Computed values

When a pair of substitutional Si and Cl atoms on the Mo sublattice of Mo (molybdenum) (space group Im-3m) (supercell, N_sites = 108) is calculated with RPBE on rescaled r2SCAN geometries (remark: not checked against measurements; may not be converged with the k-mesh; only an order of magnitude, with no vibrational entropy), the log10 of the equilibrium association constant K = [XY]/([X][Y]) in dilute solution at 100 °C (pair and free-solute concentrations per host atom) is 1.3 and the log10 of the equilibrium association constant K = [XY]/([X][Y]) in dilute solution at 400 °C (pair and free-solute concentrations per host atom) is 1.1.